Pt2Cu5Ni (space group I4/mmm) | MACE-MPA-0 (machine-learned potential) | shear sound speed (polycrystalline): 2.193 km s⁻¹ | Debye temperature derived from elastic moduli: 312.9 K
Cu2SnO2 (space group C2/c) | PBEsol | shear sound speed (polycrystalline): 1.954 km s⁻¹ | Debye temperature derived from elastic moduli: 274.6 K
Lu3ScS4F4 (space group I4mm) | SevenNet-0+D3(BJ) (machine-learned potential) | shear sound speed (polycrystalline): 2.571 km s⁻¹ | Debye temperature derived from elastic moduli: 349.8 K
Cs4KRb3Te4 (space group P-43m) | MACE-MPA-0 (machine-learned potential) | shear sound speed (polycrystalline): 0.987 km s⁻¹ | Debye temperature derived from elastic moduli: 87.14 K
K4Li4SeSTe2 (space group I4mm) | PBEsol | shear sound speed (polycrystalline): 2.235 km s⁻¹ | Debye temperature derived from elastic moduli: 250.0 K
Sc5Co4Fe (space group P4/mmm) | PBEsol | shear sound speed (polycrystalline): 3.215 km s⁻¹ | Debye temperature derived from elastic moduli: 438.6 K
KTlPdCl3Br (space group Pm) | PET-OMat-S (machine-learned potential) | shear sound speed (polycrystalline): 1.244 km s⁻¹ | Debye temperature derived from elastic moduli: 128.8 K
CdAlInGeSbAs3 (space group P1) | PBEsol | shear sound speed (polycrystalline): 2.307 km s⁻¹ | Debye temperature derived from elastic moduli: 256.9 K
Ba2SrAs2 (space group P-3m1) | r²SCAN | shear sound speed (polycrystalline): 1.660 km s⁻¹ | Debye temperature derived from elastic moduli: 166.9 K
BaEu4Na (space group P4/mmm) | PBEsol | shear sound speed (polycrystalline): 1.259 km s⁻¹ | Debye temperature derived from elastic moduli: 120.5 K
FeMnPt3Ni4 (space group Imm2) | MACE-MPA-0 (machine-learned potential) | shear sound speed (polycrystalline): 2.563 km s⁻¹ | Debye temperature derived from elastic moduli: 362.4 K
In2PbCl2Br2 (space group C2/m) | r²SCAN+rVV10 | shear sound speed (polycrystalline): 0.976 km s⁻¹ | Debye temperature derived from elastic moduli: 102.5 K
CdMgZn3S2Te3 (space group Cm) | PET-OMAD-S+D3(BJ) (machine-learned potential) | shear sound speed (polycrystalline): 1.988 km s⁻¹ | Debye temperature derived from elastic moduli: 226.6 K
La6AsP3Se2 (space group C2) | SevenNet-0 (machine-learned potential) | shear sound speed (polycrystalline): 2.271 km s⁻¹ | Debye temperature derived from elastic moduli: 248.1 K
ZnSnSbP (space group Cc) | PET-OMAD-S (machine-learned potential) | shear sound speed (polycrystalline): 2.256 km s⁻¹ | Debye temperature derived from elastic moduli: 252.5 K
SrZrBi2O8 (space group C2/m) | HSE06 | shear sound speed (polycrystalline): 3.083 km s⁻¹ | Debye temperature derived from elastic moduli: 422.9 K
La4Se3S3 (space group Pmc2_1) | MACE-MPA-0+D3(BJ) (machine-learned potential) | shear sound speed (polycrystalline): 2.351 km s⁻¹ | Debye temperature derived from elastic moduli: 264.4 K
InGaSSe2 (space group Cc) | PBEsol | shear sound speed (polycrystalline): 1.846 km s⁻¹ | Debye temperature derived from elastic moduli: 207.3 K
ScCoC2 (space group Amm2) | LDA | shear sound speed (polycrystalline): 4.584 km s⁻¹ | Debye temperature derived from elastic moduli: 707.3 K
TaPt2 (space group Immm) | HSE06 | shear sound speed (polycrystalline): 2.397 km s⁻¹ | Debye temperature derived from elastic moduli: 319.1 K
BaSrB2Se5 (space group P1) | PBEsol | shear sound speed (polycrystalline): 1.299 km s⁻¹ | Debye temperature derived from elastic moduli: 140.5 K
GdAgO (space group P4/nmm) | PBEsol | shear sound speed (polycrystalline): 1.880 km s⁻¹ | Debye temperature derived from elastic moduli: 237.8 K
Ga3Al3As4Sb2 (space group Cm) | PET-OMat-S (machine-learned potential) | shear sound speed (polycrystalline): 2.736 km s⁻¹ | Debye temperature derived from elastic moduli: 305.9 K
BaCuAgO2 (space group C2/c) | MACE-MPA-0 (machine-learned potential) | shear sound speed (polycrystalline): 1.592 km s⁻¹ | Debye temperature derived from elastic moduli: 202.6 K